First-principles data

B3LYP-D4/C-PCM with no outer waters run on aqueous [Zn(C6H6O7)(H2O)3], octahedral, singlet, ligand bound by 1 alcohol OH and 2 carboxyl O, protonated at carboxyl O and coordinated alcohol O; ligand, in any protonation state: citrate finished: oxygen–hydrogen bond length for the most positive hydrogen = 0.971 Å, zero point energy EZP = 532.0 kJ/mol, coordination number of zinc = 6
DFT-HSE06 run on wurtzite AlN:Zn (12.5% of cation sites) with compensating N vacancies (4.17% of N sites), stress-free, one quasi-random Al42Zn6N46 cell (remark: this method missed its lab check) finished: computed bandgap (counting any defect levels) = 2.3 eV
r2SCAN+rVV10 run on clean Cu(111), reaction HfCp(NMe2)3 → Hf(NMe2)3* + C5H5* (HfCp(NMe2)3 = (cyclopentadienyl)tris(dimethylamido)hafnium), 0.88 nm² cell (remark: this method missed its lab check on barriers; a lower path may exist; crowded by its periodic images) finished: activation barrier from the adsorbed state = 1.13 eV, transition-state level, with the zero of energy at the separated reactants = -0.23 eV
optB88-vdW//r2SCAN+rVV10 run on TiN(111), with a full layer of O in the places of the next N, and H on one O in three, reaction O-H* + MoCp2H2 → O-MoH2(C5H5)* + CpH (MoCp2H2 = bis(cyclopentadienyl)dihydridomolybdenum), 0.93 nm² cell (remark: r2SCAN+rVV10 missed its lab check on barriers; a higher saddle may lie on the way; a lower path may exist) finished: activation barrier from the adsorbed state = 2.37 eV, transition-state level, with the zero of energy at the separated reactants = 1.19 eV
DFT-r2SCAN run on reduced-density amorphous InGaZnO₄ (ρ = 5.53 g cm⁻³), In atom (bonded to 6 O at 2.11 to 2.62 Å), defect-free, quenched sample 7 (remark: such values missed their lab check, which had only other elements; a learned potential made the glass) finished: ¹¹⁵In C_Q = -85 MHz, EFG asymmetry parameter η = 0.64
DFT-HSE06 run on near-interface Si dangling bond backed by three C, SiO₂ on the polar faces of 4H-SiC, model 3, 0.6 Å into the 4H-SiC from interface 1, the Si face, (0001), of 4H-SiC against SiO2, total charge 0, reaction: Si• + H2 → Si-H + H (remark: one path at one site in one model; the released atom ends up bonded, not free; the reactants have a lower arrangement; this method missed its lab check) finished: ETS − EIS = 0.42 eV, total-energy change from initial to final state = -1.79 eV
HSE06 on r2SCAN geometries run on amorphous indium gallium oxide with an atomic In:Ga ratio of 1:1, O atom (bonded to 3 In and 1 Ga; 3.01 Å from the defect) at an O vacancy holding two H (charge 0; as two H on metals; the missing O was bonded to 1 In and 2 Ga; nearest metals Ga at 1.9 Å, Ga at 2.0 Å, In at 2.2 Å, In at 3.5 Å and Ga at 3.7 Å) (remark: such values missed their lab check; a learned potential made the glass; the sign means little, as η is near 1) finished: C_Q (e²qQ/h) of ¹⁷O = -1.98 MHz
DFT (LDA) run on HfO₂ (polar orthorhombic Pca2₁) doped with Be on 3.12% of the cation sublattice and charge-balanced by vacancies on 1.56% of O sites, (111) film at 0% biaxial strain, one quasi-random Hf31BeO63 cell, single domain, axis 1 the long one and 3 along the polarization as counted from fluorite (remark: not checked against measurements) finished: e33 = -1.80 C/m2, e31 = -1.23 C/m2, e32 = -1.45 C/m2, e15 = -0.09 C/m2, e24 = 0.64 C/m2
scalar-relativistic r2SCAN run on isolated neutral Zn–Zn diatomic system, lowest electronic state found, classical scattering by the repulsive part of the potential, by centre-of-mass energy (remark: not checked against measurements) finished: momentum-transfer cross section at 100 eV = 3.62 Å², momentum-transfer cross section at 300 eV = 2.28 Å², momentum-transfer cross section at 1000 eV = 1.22 Å², momentum-transfer cross section at 3000 eV = 0.616 Å²
DFT-r2SCAN run on wurtzite gallium(III) nitride in P6₃mc, #186, complex of nitrogen-site arsenic and a gallium interstitial, charge +1 finished: q_Bader(N) for one atom 4.5 Å from the defect center = -1.60 e
HISS run on monoclinic hafnium dioxide in P2₁/c, #14, hafnium-site indium, net spin 2 μB at charge +1 and 1 μB at charge 0 (remark: the same atoms are lower as another defect; the host also self-traps holes; from an extrapolated curve; such barriers missed their lab check, and real ones can be far lower) finished: classical hole trapping barrier from configuration-coordinate potential energy curves, defect charge 0 before capture = 0.04 eV, hole capture barrier from Marcus theory (initial charge state 0) = 0.04 eV
ωB97M-V/C-PCM//B3LYP-D4 run on aqueous oxidation of the Ge-Ge bond of Ge(GeH3)(SiH3)(OH)-GeH3 (a cluster model of SiGe) by peracetic acid, 3 further explicit waters, etchant at 1 mol/L, one-step oxidation (remark: this method missed its lab check) finished: Gibbs free energy of the reactant complex relative to the separated reactants at 25 °C = 28.7 kJ/mol, Gibbs free energy of the product complex relative to the separated reactants at 25 °C = -348.5 kJ/mol